* Rh3Ca2As in R-3m, rhombohedral, -1% equibiaxial strain in (0001): TPSS density of states within about 0.2 eV of the Fermi energy 0.514 states/eV per atom
* NbS (niobium monosulfide) in P63/mmc, hexagonal, starting from the wurtzite structure: GAM (remark: doubtful) density of states within about 0.2 eV of the Fermi energy 1.107 states/eV per atom
* L12 titanium trialuminide, -0.5% [110] uniaxial strain: DFT (r2SCAN) density of states within about 0.2 eV of the Fermi energy 0.550 states/eV per atom, average band velocity magnitude at EF 5.413 10⁵ m/s, E_strained − E_unstrained 0.248 meV/atom, applied uniaxial stress (σ > 0 for tension) -1.053 GPa
* Pt2LaGe2 in I4/mmm, tetragonal: GAM density of states within about 0.2 eV of the Fermi energy 0.715 states/eV per atom
* antiperovskite AlLa3C: DFT (LDA) density of states within about 0.2 eV of the Fermi energy 0.825 states/eV per atom
* EuPd2Pt2Ag in Imm2: HSEsol density of states within about 0.2 eV of the Fermi energy 0.473 states/eV per atom, DOS spin polarization near EF 16.73 %, maximum spin magnetic moment on a single atom 6.873 μ_B
* Ta4AlW5 in P4/mmm, +0.5% biaxial strain in the (001) plane: DFT-PBEsol density of states within about 0.2 eV of the Fermi energy 0.701 states/eV per atom, E_strained − E_unstrained 0.794 meV/atom, average in-plane normal stress (+ tensile, − compressive) 1.973 GPa
* Ge4C in R3m, rhombohedral, +3% biaxial strain in (0001), no Poisson relaxation: GFN1-xTB (tight binding) density of states within about 0.2 eV of the Fermi energy 0.143 states/eV per atom, E_strained − E_unstrained 19.95 meV/atom, average in-plane normal stress (+ tensile, − compressive) 5.489 GPa
* ScMg6Ca in P-6m2, hexagonal, lattice fixed to that of CaMg6Y: r2SCAN+SOC density of states within about 0.2 eV of the Fermi energy 0.736 states/eV per atom
* Zn2WTi3 in P4/mmm, tetragonal: DFT (LDA) density of states within about 0.2 eV of the Fermi energy 0.835 states/eV per atom
* Co2LaB2 in I4/mmm, tetragonal, -1% equibiaxial strain in (001): MS2 density of states within about 0.2 eV of the Fermi energy 0.433 states/eV per atom
* Ga5MoSc2 in I4mm, tetragonal: hybrid DFT (HSE06) density of states within about 0.2 eV of the Fermi energy 0.343 states/eV per atom
* half-Heusler PtMgSb, +1% equibiaxial strain in (110): LAK density of states within about 0.2 eV of the Fermi energy 0.398 states/eV per atom, average band velocity magnitude at EF 8.266 10⁵ m/s, E_strained − E_unstrained 1.896 meV/atom, average in-plane normal stress (+ tensile, − compressive) 1.416 GPa
* NbHf2N2 in R-3m, rhombohedral: r2SCAN+rVV10 density of states within about 0.2 eV of the Fermi energy 0.384 states/eV per atom
* Ni2CaAs2 in I4/mmm, tetragonal, lattice fixed to that of CaRu2As2: SCAN density of states within about 0.2 eV of the Fermi energy 0.551 states/eV per atom
* Rh2TaB4 in Immm, orthorhombic, +1.5% [001] uniaxial strain: DFT (LDA) density of states within about 0.2 eV of the Fermi energy 0.224 states/eV per atom, E_strained − E_unstrained 2.890 meV/atom, applied uniaxial stress (σ > 0 for tension) 6.684 GPa
* ZnRh3Y2 in R-3m, rhombohedral: hybrid DFT (HSE06) density of states within about 0.2 eV of the Fermi energy 0.431 states/eV per atom
* InMo3 in Pm-3n, cubic: WC density of states within about 0.2 eV of the Fermi energy 0.539 states/eV per atom
* NiV3Hf2 in R-3m, rhombohedral, lattice fixed to that of Ta2V3Ni: DFT (r2SCAN) density of states within about 0.2 eV of the Fermi energy 0.845 states/eV per atom
* Al2PdPt in Fm-3m, cubic: DFT (r2SCAN) density of states within about 0.2 eV of the Fermi energy 0.304 states/eV per atom, average band velocity magnitude at EF 10.48 10⁵ m/s, Drude plasma energy ħω_p averaged over directions 8.085 eV, orientationally averaged ρλ figure of merit 8.325 10⁻¹⁶ Ω m²
* In4AgCu in P4/mmm, tetragonal: r2SCAN-L density of states within about 0.2 eV of the Fermi energy 0.373 states/eV per atom
* V2ZrS4Se2 in P-3m1, trigonal, -1.5% equibiaxial strain in (0001): r2SCAN+rVV10 density of states within about 0.2 eV of the Fermi energy 0.327 states/eV per atom, DOS spin polarization near EF 82.98 %, maximum spin magnetic moment on a single atom 1.242 μ_B, E_strained − E_unstrained 4.199 meV/atom, average in-plane normal stress (+ tensile, − compressive) -2.395 GPa
* WP4 in C2/c, monoclinic: hybrid DFT (HSE06) density of states within about 0.2 eV of the Fermi energy 0.036 states/eV per atom
* SnCoMg2 in P63/mmc, hexagonal, uniaxially strained by +2% along [11-20], zero transverse strain: v2-sregTM density of states within about 0.2 eV of the Fermi energy 0.605 states/eV per atom